Calculated properties

Q: What does r2SCAN+rVV10 give for the CdS(110) (F-43m)/AlInP2(100) (P-4m2) [zincblende (110)] interface?
A: The work of separation is 1.77 J/m², the shortest distance across is 2.31 Å and the interface dipole is -0.208 eV.

Task: estimate the r2SCAN+rVV10 result for the Cs(110) (Im-3m)/NdCd(110) (Pm-3m) interface.
Answer: work of separation 0.586 J/m², shortest distance across 3.74 Å and contact potential -1.45 eV

Task: estimate the r2SCAN+rVV10 with HSE06 band edges result for PdSe2 on ZrS2.
Answer: electron barrier from the lower sheet into the upper 1.18 eV

Task: estimate the r2SCAN+rVV10 result for P21/c LaTaO4(100) on P21/c La2Si2O7(011).
Answer: work of separation 1.71 J/m², shortest distance across 2.31 Å and interface dipole 1.78 eV

Q: What does r2SCAN with HSE06 band edges give for Re/a-SiO2 (remark: a learned potential made the glass; doubtful)?
A: The hole barrier is 5.01 eV.

Task: estimate the r2SCAN meta-GGA result for the a-SiO2/a-HfO2 interface with Mo–Sm oxide interlayer (cation ratio 75:25) (remark: a learned potential made the glass).
Answer: added thickness 4.11 Å and energy per cation from its crystalline oxide -0.311 eV

Task: estimate the r2SCAN+rVV10 with HSE06 band edges result for P6/mmm YSi2(10-10) on P-4m2 InGaP2(001) [zincblende (100)] (remark: this method failed a lab check: a barrier's change between two metals on one substrate).
Answer: electron barrier 0.406 eV and hole barrier 1.37 eV

Task: estimate the r2SCAN meta-GGA result for Bi3Sc6Ca (No. 99).
Answer: volume 27 Å³ per atom

Task: estimate the r2SCAN+rVV10 result for GaNiHf6Sb (No. 174) (partner: Mg(0001)).
Answer: work of adhesion to Mg(0001) by r2SCAN+rVV10 2.31 J/m² and wetting ratio with Mg(0001) by r2SCAN+rVV10 1.63

Task: estimate the r2SCAN+rVV10 result for the TiTe2(0001) (P-3m1)/BaMg2Sb2(0001) (P-3m1) interface (remark: this method failed a lab check: work of separation).
Answer: work of separation 0.446 J/m²

Q: What does r2SCAN meta-GGA give for Ga3Zn5V16C6 (No. 187) (remark: the magnetic order is undecided)?
A: The magnetic moment is 0.0 μB per atom.

Task: estimate the r2SCAN+rVV10 result for the TiSi2(010) (Cmcm)/SrS(100) (Fm-3m) interface (remark: this method failed a lab check: work of separation).
Answer: work of separation 0.856 J/m²

Task: estimate the r2SCAN+rVV10 with HSE06 band edges result for MgF2(110) (P42/mnm) grown on MgAl2C2(0001) (P-3m1).
Answer: valence offset (film less substrate) -7.40 eV and conduction offset (film less substrate) -0.291 eV

Q: What does r2SCAN+rVV10 give for the ZnO(10-10) (P63mc)/ZnSiO3(110) (C2/c) interface?
A: The work of separation is 1.12 J/m², the shortest distance across is 1.95 Å and the interface dipole is -0.936 eV.

Q: What does r2SCAN+rVV10 with HSE06 band edges give for P-6m2 LiPd(10-11) on Pmc21 AlGaN2(100) [wurtzite (11-20)], fit 3 (remark: this method failed a lab check: a barrier's change between two metals on one substrate)?
A: The electron barrier is 2.06 eV and the hole barrier is 2.33 eV.

Q: What does r2SCAN meta-GGA give for U2YC3 (No. 139)?
A: The strain at the best match to diamond(001) that keeps its symmetry is 1.4 %, the smallest cell that fits diamond(001) within 2% is 13 Å², the strain at the best simple match to diamond(001) that keeps its symmetry is 1.4 % and the strain at the best simple match to diamond(001) is 1.4 %.

Q: What does r2SCAN meta-GGA give for YGa3 (P63/mmc)?
A: The shear modulus is 46 GPa and the Young's modulus is 116 GPa.

Q: What does dielectric-dependent PBE0 give for amorphous Ta0.9Zr0.1O1.49N0.64 on 4H-SiC (remark: a learned potential made the glass)?
A: The calculated insulator gap is 3.83 eV.

Task: estimate the r2SCAN with HSE06 band edges result for the BAs(110)–TiAl interface (remark: this method failed a lab check: a barrier's change between two contacts on one III–V crystal; this method failed a lab check: a barrier's change between two nitrides or other such compounds on Si or Ge).
Answer: electron barrier 0.961 eV and hole barrier 0.800 eV

Q: What does r2SCAN+rVV10 give for the Cu(111) (Fm-3m)/Pd(111) (Fm-3m) interface, lattice match 2?
A: The work of separation is 3.80 J/m², the shortest distance across is 2.42 Å and the contact potential is -0.251 eV.

Q: What does r2SCAN+rVV10 give for the W(110) (Im-3m)/Mo2C(111) (Pbcn) interface?
A: The work of separation is 4.98 J/m², the shortest distance across is 2.18 Å and the contact potential is 0.811 eV.

Task: estimate the r2SCAN meta-GGA result for the BeTe(110)–TiN interface.
Answer: interface energy 1.51 J/m²

Task: estimate the r2SCAN+rVV10 result for Ba3O2Te (I4/mmm) (partner: Ag(001)).
Answer: work of adhesion to Ag(001) by r2SCAN+rVV10 0.91 J/m² and wetting ratio with Ag(001) by r2SCAN+rVV10 0.36

Q: What does r2SCAN+rVV10 give for the CsCl(110) (Pm-3m)/CsAu(110) (Pm-3m) interface?
A: The work of separation is 0.547 J/m², the shortest distance across is 3.54 Å and the interface dipole is -0.0282 eV.

Q: What does r2SCAN+rVV10 give for the BaCu2O2(100) (I41/amd)/SrCu2O2(100) (I41/amd) interface?
A: The work of separation is 1.70 J/m², the shortest distance across is 1.83 Å and the interface dipole is -0.724 eV.

Task: estimate the r2SCAN+rVV10 result for the BaSe(100) (Fm-3m)/ZnS(100) (F-43m) interface.
Answer: work of separation 0.712 J/m², shortest distance across 2.41 Å and interface dipole -1.61 eV

Q: What does r2SCAN+rVV10 give for P63mc BeO(0001)B on P63/mmc MoS2(0001), fit 2?
A: The work of separation is 0.585 J/m², the shortest distance across is 2.25 Å and the interface dipole is 0.407 eV.

Task: estimate the r2SCAN+rVV10 result for the Na2S(110) (Fm-3m)/BeSe(110) (F-43m) interface.
Answer: work of separation 0.584 J/m², shortest distance across 1.94 Å and interface dipole -1.90 eV

Q: What does r2SCAN+rVV10 give for the CaSnF6(01-12) (R-3)/BiTaO4(010) (Pnna) interface?
A: The work of separation is 0.232 J/m², the shortest distance across is 2.88 Å and the interface dipole is 0.0932 eV.

Q: What does r2SCAN+rVV10 with HSE06 band edges give for Cmc21 Si2N2O(100) on Cmc21 Mg2PN3(100)?
A: The valence offset (film less substrate) is -2.56 eV and the conduction offset (film less substrate) is -1.05 eV.

Q: What does r2SCAN+rVV10 give for Fm-3m Li2Se(111) on I4/mcm KInTe2(100)?
A: The work of separation is 0.227 J/m², the shortest distance across is 2.82 Å and the interface dipole is -0.107 eV.

Task: estimate the r2SCAN+rVV10 with HSE06 band edges result for I4/mmm TiAl3(112) on Fm-3m CaF2(110) (remark: this method failed a lab check: a barrier's change between two metals on one substrate).
Answer: electron barrier 2.66 eV and hole barrier 6.83 eV